First-principles data

According to r2SCAN, FeCoAl (P3m1) has a magnetisation of 1.10 T and a spin polarisation at Fermi level of -38 %. According to r2SCAN, Ir$_2$FeGa (I4/mmm) has a magnetisation of 0.98 T and a spin polarisation at Fermi level of -45 %. At the r2SCAN level, BaEuCu$_2$P$_2$ (P-3m1) shows a magnetisation of 0.64 T and a spin polarisation at Fermi level of 67 %. At the r2SCAN+rVV10 level, Fr$_2$RbPuCl$_6$ (Fm-3m) shows a magnetisation of 0.15 T. At the r2SCAN level, La3Sc2Sn3 (P63/mcm) shows a magnetisation of 0.13 T and a spin polarisation at Fermi level of 50 %. At the r2SCAN level, SrLa$_4$N$_5$ (Immm) shows a magnetisation of 0.061 T and a spin polarisation at Fermi level of -85 %. At the r2SCAN level, SrLaRh$_2$O$_6$ (Imm2) shows a magnetisation of 0.095 T and a spin polarisation at Fermi level of -97 %. At the r2SCAN level, Am$_6$ZrO$_{12}$ (R-3) shows a magnetisation of 1.43 T and a spin polarisation at Fermi level of 100 %. According to r2SCAN, Fe$_3$B$_2$ (P4/mbm) has a magnetisation of 1.90 T and a spin polarisation at Fermi level of -32 %. At the r2SCAN+rVV10 level, RbEu$_2$I$_5$ (P2$_1$/c) shows a magnetisation of 0.52 T. At the r2SCAN level, BaSrMgAg (Amm2) shows a magnetisation of 0.011 T and a spin polarisation at Fermi level of -12 %. At the r2SCAN level, Ti$_2$CrPt$_9$ (P4/mmm) shows a magnetisation of 0.22 T and a spin polarisation at Fermi level of 33 %. According to r2SCAN, UFeGa (P-62m) has a magnetisation of 0.14 T and a spin polarisation at Fermi level of 46 %. At the r2SCAN+U+rVV10 level, K$_2$TlWBr$_8$ (P-1) shows a magnetisation of 0.030 T. At the r2SCAN+U level, NaTlUF6 (P-31c) shows a magnetisation of 0.13 T. According to r2SCAN+U, LaUTiO$_6$ (P-31c) has a magnetisation of 0.088 T.